•N=Si2 center near the interface of Si3N4 on Si(001), 1.6 Å into the amorphous Si3N4 from interface 2, total charge +1, reaction: N-H → bare N + H in a nearby bond / r2SCAN + harmonic transition-state theory (remark: one path at one site in one model; a carrier stays in the bands, so the reacting atoms have another charge; only H's modes are counted, with one too many at the saddle; no tunnelling; not checked against measurements) / kinetic isotope effect on the forward rate, hydrogen over deuterium (at 125 °C) 3.6 / kinetic isotope effect on the forward rate, hydrogen over deuterium (at 400 °C) 1.9
silicon dangling bond back-bonded to three nitrogen atoms near the interface of Si3N4 on polar GaN faces, 5.1 Å into the amorphous Si3N4 from interface 2, the N face, (000-1), of GaN against Si3N4, total charge 0, reaction: Si• + NH3 → Si-NH2 + H / r2SCAN + harmonic transition-state theory (remark: one path at one site in one model; the bonds that change differ from those named; the released atom ends up bonded, not free; a carrier stays in the bands, so the reacting atoms have another charge; only H's modes are counted; no tunnelling; not checked against measurements) / kinetic isotope effect on the forward rate, hydrogen over deuterium (at 125 °C) 4.1 / kinetic isotope effect on the forward rate, hydrogen over deuterium (at 400 °C) 2.4 / kinetic isotope effect on the reverse rate, hydrogen over deuterium (at 125 °C) 3.7 / kinetic isotope effect on the reverse rate, hydrogen over deuterium (at 400 °C) 2.3
intact Ge–Ge bond close to the GeO2/Ge(001) interface, 1.1 Å into the Ge from interface 1, total charge 0, reaction: Ge-Ge + H2O → Ge-OH + H-Ge / r2SCAN + harmonic transition-state theory (remark: one path at one site in one model; an end point may not be fully relaxed; only H's modes are counted; no tunnelling; not checked against measurements) / kinetic isotope effect on the forward rate, hydrogen over deuterium (at 125 °C) 5.5 / kinetic isotope effect on the forward rate, hydrogen over deuterium (at 400 °C) 2.9 / kinetic isotope effect on the reverse rate, hydrogen over deuterium (at 125 °C) 2.1 / kinetic isotope effect on the reverse rate, hydrogen over deuterium (at 400 °C) 1.7
regular Hf-O bond near the interface of orthorhombic Hf0.5Zr0.5O2(100) on amorphous SiO2, 0.2 Å into the orthorhombic Hf0.5Zr0.5O2 from interface 1, total charge 0, reaction: among the atoms of Hf-O + H2O, a step that breaks Hf-O, O-Si and O-H and forms O-H / r2SCAN + harmonic transition-state theory (remark: one path at one site in one model; a more direct path may be much lower; only H's modes are counted; no tunnelling; not checked against measurements) / kinetic isotope effect on the forward rate, hydrogen over deuterium (at 125 °C) 3.8 / kinetic isotope effect on the forward rate, hydrogen over deuterium (at 400 °C) 2.4 / kinetic isotope effect on the reverse rate, hydrogen over deuterium (at 125 °C) 3.5 / kinetic isotope effect on the reverse rate, hydrogen over deuterium (at 400 °C) 2.2